Calculated properties

PdPtCuIn (space group #47) was studied in r²SCAN, where its interband contribution to ε$_2$ at 0.5 eV equals 63, its interband contribution to ε$_2$ at 0.75 eV equals 77, its interband contribution to ε$_2$ at 1 eV equals 37, its interband contribution to ε$_2$ at 1.25 eV equals 25, its interband contribution to ε$_2$ at 1.5 eV equals 23 and its interband contribution to ε$_2$ at 2 eV equals 17.
Y3ZrP4 (space group Cmmm) was studied in r²SCAN, where its interband contribution to ε$_2$ at 0.5 eV equals 1.2, its interband contribution to ε$_2$ at 0.75 eV equals 1.7, its interband contribution to ε$_2$ at 1 eV equals 2.0, its interband contribution to ε$_2$ at 1.25 eV equals 5.0, its interband contribution to ε$_2$ at 1.5 eV equals 6.2 and its interband contribution to ε$_2$ at 2 eV equals 8.5.
Hf6InSn (space group P4/mmm) was studied in r²SCAN, where its interband contribution to ε$_2$ at 0.5 eV equals 73, its interband contribution to ε$_2$ at 0.75 eV equals 51, its interband contribution to ε$_2$ at 1 eV equals 51, its interband contribution to ε$_2$ at 1.25 eV equals 42, its interband contribution to ε$_2$ at 1.5 eV equals 33 and its interband contribution to ε$_2$ at 2 eV equals 17.
Sr$_2$IrO$_3$ (space group #71) was studied in r²SCAN, where its interband contribution to ε$_2$ at 3 eV equals 2.2 and its interband contribution to ε$_2$ at 5 eV equals 1.6.
La$_3$As$_2$Te (space group #164) was studied in r²SCAN+rVV10, where its interband contribution to ε$_2$ at 0.5 eV equals 31, its interband contribution to ε$_2$ at 0.75 eV equals 7.0, its interband contribution to ε$_2$ at 1 eV equals 2.1, its interband contribution to ε$_2$ at 1.25 eV equals 0.98, its interband contribution to ε$_2$ at 1.5 eV equals 0.52 and its interband contribution to ε$_2$ at 2 eV equals 3.7.
Within r²SCAN, Y3CuGa3 (space group C2/m) is found to have an interband contribution to ε$_2$ at 0.5 eV of 48, an interband contribution to ε$_2$ at 0.75 eV of 43, an interband contribution to ε$_2$ at 1 eV of 38, an interband contribution to ε$_2$ at 1.25 eV of 29, an interband contribution to ε$_2$ at 1.5 eV of 21 and an interband contribution to ε$_2$ at 2 eV of 14.
Within r²SCAN, CrZn$_2$Al (space group #123) is found to have an interband contribution to ε$_2$ at 3 eV of 16 and an interband contribution to ε$_2$ at 5 eV of 13.
Within r²SCAN, InRh$_2$Te$_3$ (space group #164) is found to have an interband contribution to ε$_2$ at 0.5 eV of 60, an interband contribution to ε$_2$ at 0.75 eV of 47, an interband contribution to ε$_2$ at 1 eV of 32, an interband contribution to ε$_2$ at 1.25 eV of 21, an interband contribution to ε$_2$ at 1.5 eV of 21 and an interband contribution to ε$_2$ at 2 eV of 18.
Cu$_2$Au$_2$Zn (space group #12) was studied in r²SCAN, where its interband contribution to ε$_2$ at 0.5 eV equals 49, its interband contribution to ε$_2$ at 0.75 eV equals 31, its interband contribution to ε$_2$ at 1 eV equals 12, its interband contribution to ε$_2$ at 1.25 eV equals 5.7, its interband contribution to ε$_2$ at 1.5 eV equals 3.9 and its interband contribution to ε$_2$ at 2 eV equals 3.6.
Within r²SCAN, Ca2Pd3AuAl4 (space group P-4m2) is found to have an interband contribution to ε$_2$ at 0.5 eV of 129, an interband contribution to ε$_2$ at 0.75 eV of 66, an interband contribution to ε$_2$ at 1 eV of 37, an interband contribution to ε$_2$ at 1.25 eV of 21, an interband contribution to ε$_2$ at 1.5 eV of 15 and an interband contribution to ε$_2$ at 2 eV of 9.5.
Within r²SCAN, YCu2Zn5 (space group Immm) is found to have an interband contribution to ε$_2$ at 3 eV of 9.9 and an interband contribution to ε$_2$ at 5 eV of 6.0.
Within r²SCAN, TiCu$_2$Zn (space group #225) is found to have an interband contribution to ε$_2$ at 0.5 eV of 21, an interband contribution to ε$_2$ at 0.75 eV of 31, an interband contribution to ε$_2$ at 1 eV of 36, an interband contribution to ε$_2$ at 1.25 eV of 27, an interband contribution to ε$_2$ at 1.5 eV of 21 and an interband contribution to ε$_2$ at 2 eV of 12.